Calculated properties

KScHfSnO6 (Pm, monoclinic) by HSE06 (remark: doubtful: it includes the strain energy of another functional's geometry) => energy of mixing from KScSn2O6 and KScHf2O6 in the Pmm2 structure -2.784 meV/atom